Compound, System, Functional, Remark, Result
non-crystalline SiO₂ bearing 4.1 fluorine atoms per nm², "etch step (*O)2SiF2 + HCl(g) → (*O)SiClF2 + *OH (HCl breaking the Si-O back bond; once the site has reacted with 1 HF), Si center, neighbors before reaction F (1.56 Å), F (1.57 Å), O (1.60 Å) and O (1.60 Å), scission of the 1.60 Å bond, 1.45 nm² cell", HSE06-D3(BJ)//r²SCAN+rVV10, "r2SCAN+rVV10 missed its lab check on barriers; one patch of a glass that a learned potential made; one site of one small amorphous model; the surface is metastable, as it has a lower form", "Ea (from the adsorbed state) 1.36 eV; transition-state energy relative to the separated reactants 1.10 eV; Ea,rev 0.96 eV; overall Ea (max. rise from any state to a later state) 1.36 eV"
hydrogen-passivated germanium (110) surface outside the reaction site, "reaction GeH3Cl(g) → GeH3* + Cl* (dissociative adsorption) at two bonded surface atoms (bare Ge and bare Ge), slab model with a 1.36 nm² lateral cell", rev-vdW-DF2//r²SCAN+rVV10, r2SCAN+rVV10 missed its lab check on barriers, "Ea from the adsorbed state 0.42 eV; transition-state energy relative to the separated reactants 0.04 eV; Ea,rev 1.65 eV; energetic span of the reaction path (largest rise from any state to a later one) 0.42 eV"